Calculated properties

(11-20)-oriented trigonal Hg2Zn2S3Te surface [No. 156], 4.0 Å film
functional: r2SCAN+D4
CBM depth below vacuum: 3.56 eV